Calculated properties

When the gas-phase reaction WO2(OtBu)2 → WO2(OtBu) + OtBu is calculated with a collision-limit estimate on ωB97M(2)//PBE0-D3(BJ) (remark: not checked against measurements), the log10 of the upper-bound first-order rate constant (s⁻¹) in the high-pressure limit at 200 °C is -30.5, the log10 of the upper-bound first-order rate constant (s⁻¹) in the high-pressure limit at 300 °C is -21.5 and the log10 of the upper-bound first-order rate constant (s⁻¹) in the high-pressure limit at 400 °C is -15.2.
We ran a collision-limit estimate on PBE0-D3(BJ) on the gas-phase reaction GeMe3(Me-amd) → GeMe2(Me-amd) + Me (Me-amd: N,N'-dimethylacetamidinato) (remark: not checked against measurements) and found that its log10 of the upper-bound first-order rate constant (s⁻¹) in the high-pressure limit at 200 °C is -16.7, its log10 of the upper-bound first-order rate constant (s⁻¹) in the high-pressure limit at 300 °C is -10.5 and its log10 of the upper-bound first-order rate constant (s⁻¹) in the high-pressure limit at 400 °C is -6.1.
When the gas-phase reaction [BaH2]2 → 2 BaH2 is calculated with a collision-limit estimate on ωB97M-V//PBE0-D3(BJ) (remark: not checked against measurements), the log10 of the upper-bound first-order rate constant (s⁻¹) in the high-pressure limit at 200 °C is -6.3, the log10 of the upper-bound first-order rate constant (s⁻¹) in the high-pressure limit at 300 °C is -1.9 and the log10 of the upper-bound first-order rate constant (s⁻¹) in the high-pressure limit at 400 °C is 1.1.
We ran a collision-limit estimate on PBE0-D3(BJ) on the gas-phase reaction AuMe(CNMe) → AuMe + CNMe (CNMe: methyl isocyanide) (remark: not checked against measurements) and found that its log10 of the upper-bound first-order rate constant (s⁻¹) in the high-pressure limit at 200 °C is -2.5, its log10 of the upper-bound first-order rate constant (s⁻¹) in the high-pressure limit at 300 °C is 1.0 and its log10 of the upper-bound first-order rate constant (s⁻¹) in the high-pressure limit at 400 °C is 3.4.
We ran a collision-limit estimate on CCSD(T)//PBE0-D3(BJ) on the gas-phase reaction Ge(iPr)4 → Ge(iPr)3 + iPr (remark: not checked against measurements) and found that its log10 of the upper-bound first-order rate constant (s⁻¹) in the high-pressure limit at 200 °C is -12.1, its log10 of the upper-bound first-order rate constant (s⁻¹) in the high-pressure limit at 300 °C is -6.3 and its log10 of the upper-bound first-order rate constant (s⁻¹) in the high-pressure limit at 400 °C is -2.2.
We ran a collision-limit estimate on CCSD(T)//PBE0-D3(BJ) on the gas-phase reaction BH2(NEt2) → BH(NEt2) + H (remark: not checked against measurements) and found that its log10 of the upper-bound first-order rate constant (s⁻¹) in the high-pressure limit at 200 °C is -31.8, its log10 of the upper-bound first-order rate constant (s⁻¹) in the high-pressure limit at 300 °C is -23.2 and its log10 of the upper-bound first-order rate constant (s⁻¹) in the high-pressure limit at 400 °C is -17.2.
We ran a collision-limit estimate on PBE0-D3(BJ) on the gas-phase reaction TiH4 → TiH3 + H (remark: not checked against measurements) and found that its log10 of the upper-bound first-order rate constant (s⁻¹) in the high-pressure limit at 200 °C is -7.0, its log10 of the upper-bound first-order rate constant (s⁻¹) in the high-pressure limit at 300 °C is -2.8 and its log10 of the upper-bound first-order rate constant (s⁻¹) in the high-pressure limit at 400 °C is 0.1.
We ran a collision-limit estimate on PBE0-D3(BJ) on the gas-phase reaction GaCl2(NH2) → GaCl(NH2) + Cl (remark: not checked against measurements) and found that its log10 of the upper-bound first-order rate constant (s⁻¹) in the high-pressure limit at 200 °C is -28.8, its log10 of the upper-bound first-order rate constant (s⁻¹) in the high-pressure limit at 300 °C is -20.8 and its log10 of the upper-bound first-order rate constant (s⁻¹) in the high-pressure limit at 400 °C is -15.2.